crystal, theory, remark, result
an O vacancy holding two H in amorphous InGaZnO4 of low density (4.75 g/cm³), HISS, a learned potential made the glass; not checked against measurements; a larger cell would probably lower r2SCAN's barrier at some sites, "std. dev. over sites of the lowest activation energy E_a for forming H2 from two metal–hydrogen bonds in one step (charge 0) 0.30 eV; RMS deviation from the site average of the lowest one-jump barrier in charge state 0, from two M–H to one M–H and one OH (M = metal) 0.47 eV"
oxygen vacancy in amorphous gallium–zinc oxide (Ga:Zn atomic ratio 5:1), r2SCAN meta-GGA, a learned potential made the glass; not checked against measurements; only 4 of 32 sites gave a value; in r2SCAN it would probably ionise first at some sites, "standard deviation over sites of the lowest single-hop barrier (charge 0, the O about it rearrange, while its electrons stay on the same two metals) 0.60 eV"
an O vacancy holding two H in amorphous In-Ga oxide (In:Ga = 2:1), HSE06 hybrid DFT, a learned potential made the glass; not checked against measurements; only 4 of 8 sites gave a value; in r2SCAN it would probably ionise first at some sites, "RMS deviation from the site average of the lowest one-jump barrier in charge state 0, from two M–H to one M–H and one OH (M = metal) 0.32 eV"
V_O in a-In-Ga-Zn-O (In:Ga:Zn = 3:1:2), HSE06 hybrid DFT, a learned potential made the glass; not checked against measurements, "inter-site standard deviation of the lowest single-step vacancy migration energy, charge +2 0.25 eV"
an O vacancy holding one H in amorphous In-Ga oxide (In:Ga = 1:1), DD-PBE0, a learned potential made the glass; not checked against measurements; in r2SCAN it would probably ionise first at some sites, "inter-site standard deviation of the lowest single-step barrier, metal-bound H to hydroxyl, charge +1 0.31 eV; standard deviation over sites of the lowest single-hop migration barrier for H moving between metal atoms, charge state +1 0.76 eV"
H_O (one H on an O site) in amorphous In-Ga-Zn oxide with In:Ga:Zn = 3:1:1, DD-PBE0, a learned potential made the glass; not checked against measurements; in r2SCAN it would probably ionise first at some sites, "inter-site standard deviation of the lowest single-step barrier, metal-bound H to hydroxyl, charge +1 0.38 eV; standard deviation over sites of the lowest single-hop migration barrier for H moving between metal atoms, charge state +1 0.65 eV"
V_O in a-In-Ga-Zn-O (In:Ga:Zn = 1:3:2), HSE06 (relaxed in HSE06), a learned potential made the glass; not checked against measurements; in r2SCAN it would probably ionise first at most sites; a larger cell would probably lower r2SCAN's barrier at some sites, "inter-site standard deviation of the lowest single-step vacancy migration energy, charge 0 0.41 eV"
"H_i defect in amorphous In-Ga-Zn oxide, cation ratio In:Ga:Zn = 1:1:4", r2SCAN meta-GGA, a learned potential made the glass; not checked against measurements; in r2SCAN it would probably ionise first at some sites, "standard deviation over sites of the lowest single-hop migration barrier for H moving between metal atoms, charge state -1 0.27 eV"
H_O (one H on an O site) in amorphous In-Ga-Zn oxide with In:Ga:Zn = 5:1:3, HSE06 (relaxed in HSE06), a learned potential made the glass; not checked against measurements; in r2SCAN it would probably ionise first at some sites, "standard deviation over sites of the lowest single-hop migration barrier for H moving between metal atoms, charge state +1 0.81 eV; inter-site standard deviation of the lowest single-step barrier, metal-bound H to hydroxyl, charge +1 0.28 eV"
H_O (one H on an O site) in amorphous In-Ga-Zn oxide with In:Ga:Zn = 4:1:1, HSE06 (relaxed in HSE06), a learned potential made the glass; not checked against measurements; in r2SCAN it would probably ionise first at some sites, "inter-site standard deviation of the lowest single-step barrier, metal-bound H to hydroxyl, charge +1 0.27 eV; standard deviation over sites of the lowest single-hop migration barrier for H moving between metal atoms, charge state +1 0.71 eV"
H_O (one H on an O site) in amorphous In-Ga-Zn oxide with In:Ga:Zn = 5:1:6, DD-PBE0, a learned potential made the glass; not checked against measurements; in r2SCAN it would probably ionise first at some sites, "inter-site standard deviation of the lowest single-step barrier, metal-bound H to hydroxyl, charge +1 0.33 eV; standard deviation over sites of the lowest single-hop migration barrier for H moving between metal atoms, charge state +1 0.43 eV"
an O vacancy in amorphous In-Ga-Zn oxide (In:Ga:Zn = 4:2:3), DD-PBE0, a learned potential made the glass; not checked against measurements, "inter-site standard deviation of the lowest single-step vacancy migration energy, charge +2 0.33 eV"
"O vacancy with one H inside, in amorphous InZnO (cation ratio In:Zn = 1:2)", HISS, a learned potential made the glass; not checked against measurements; in r2SCAN it would probably ionise first at some sites, "inter-site standard deviation of the lowest single-step barrier, metal-bound H to hydroxyl, charge +1 0.51 eV; standard deviation over sites of the lowest single-hop migration barrier for H moving between metal atoms, charge state +1 0.78 eV"
H_i in a-Ga-Zn-O (Ga:Zn = 1:2), HSE06 hybrid DFT, a learned potential made the glass; not checked against measurements; in r2SCAN it would probably ionise first at some sites; a larger cell would probably lower r2SCAN's barrier at some sites, "inter-site standard deviation of the lowest single-step barrier, metal-bound H to hydroxyl, charge -1 0.37 eV"
an O vacancy holding two H in amorphous In-Ga-Zn oxide (In:Ga:Zn = 2:1:3), r2SCAN meta-GGA, a learned potential made the glass; not checked against measurements, "standard deviation over sites of the lowest single-hop migration barrier for H moving between metal atoms, charge state 0 0.61 eV"
interstitial H in amorphous In-Ga-Zn oxide (In:Ga:Zn = 2:1:2), HISS, a learned potential made the glass; not checked against measurements; only 4 of 28 sites gave a value; in r2SCAN it would probably ionise first at some sites; a larger cell would probably lower r2SCAN's barrier at most sites, "inter-site standard deviation of the lowest single-step barrier, metal-bound H to hydroxyl, charge -1 0.23 eV"